Computed values

| Formula | Symmetry | Case | Theory | Remark | Result |
|---|---|---|---|---|---|
| V<sub>5</sub>Ir (010) surface | Cmmm | film 12.5 angstroms in thickness | r2SCAN+SOC | - | density of states within about 0.2 eV of the Fermi level 0.973 states/eV per atom |
| Ta<sub>2</sub>WMn (001) surface | Pmma | film 8.8 angstroms in thickness | DFT-PBEsol | - | density of states within about 0.2 eV of the Fermi level 0.829 states/eV per atom |
| Fe<sub>2</sub>GeSi (110) surface | P4/mmm | film 5.9 angstroms in thickness | DFT (r2SCAN) | - | density of states within about 0.2 eV of the Fermi level 0.729 states/eV per atom; spin polarisation near the Fermi level -59.62 %; largest spin moment on one atom 2.416 μB |
| Au<sub>6</sub>CuAl<sub>2</sub> (001) surface | Fmmm | film 6.2 angstroms in thickness | vdW-DF2 | doubtful | density of states within about 0.2 eV of the Fermi level 0.328 states/eV per atom |
| TiTa<sub>4</sub>Mn<sub>5</sub> (110) surface | P4/mmm | film 6.4 angstroms in thickness | DFT (r2SCAN) | doubtful | density of states within about 0.2 eV of the Fermi level 0.773 states/eV per atom; spin polarisation near the Fermi level -42.56 %; largest spin moment on one atom 3.063 μB |
| YFeIrSi<sub>2</sub> (100) surface | I-4m2 | film 8.0 angstroms in thickness | DFT (r2SCAN) | - | density of states within about 0.2 eV of the Fermi level 0.516 states/eV per atom; spin polarisation near the Fermi level -26.70 %; largest spin moment on one atom 2.731 μB |
| RhPt<sub>2</sub>Al<sub>3</sub> | - | slab cut parallel to the (110) plane, about 8 Å thick, with copper in place of the outermost aluminum | vdW-DF3-opt2 | - | density of states within about 0.2 eV of the Fermi level 0.456 states/eV per atom |
| NpOs<sub>2</sub>Si<sub>2</sub> (100) surface | I4/mmm | film 4.1 angstroms in thickness | PBEsol+SOC | - | density of states within about 0.2 eV of the Fermi level 1.436 states/eV per atom; largest spin moment on one atom 2.163 μB; largest orbital moment on one atom, in size 1.933 μB |
| VMo<sub>3</sub> (110) surface | Fm-3m | film 6.5 angstroms in thickness | hybrid DFT (HSE06) | doubtful | density of states within about 0.2 eV of the Fermi level 0.839 states/eV per atom |
| IrPdCuGa | F-43m | (110) surface, 6.3 Å film | optB88-vdW | - | density of states within about 0.2 eV of the Fermi level 0.806 states/eV per atom |
| InBi<sub>3</sub>Te<sub>4</sub> (100) surface | I4/mmm | film 12.8 angstroms in thickness | DFT-PBEsol | doubtful | density of states within about 0.2 eV of the Fermi level 0.492 states/eV per atom |
| La2YRhPd2Sn3 | Amm2 | (010) surface, 19.6 Å film | r2SCAN+SOC | - | density of states within about 0.2 eV of the Fermi level 0.451 states/eV per atom |
| Rh2Co3 | I4/mmm | - | DFT-PBEsol | - | density of states within about 0.2 eV of the Fermi level 1.338 states/eV per atom; spin polarisation near the Fermi level -20.74 %; shear modulus (Hill average) 129.2 GPa; Young's modulus (Hill average) 330.1 GPa; elastic constant C11 443.0 GPa; elastic constant C12 116.0 GPa |
| Ir<sub>3</sub>CuAl<sub>4</sub> | P4/mmm | - | BEEF-vdW | - | density of states within about 0.2 eV of the Fermi level 0.208 states/eV per atom |
| CrB-type TaB (100) surface | - | film 8.2 angstroms in thickness | BEEF-vdW | - | density of states within about 0.2 eV of the Fermi level 0.619 states/eV per atom |
| LaAgSb2 | P4/nmm | (100) surface, 8.8 Å film | r2SCAN+D3(BJ) | doubtful | density of states within about 0.2 eV of the Fermi level 0.179 states/eV per atom |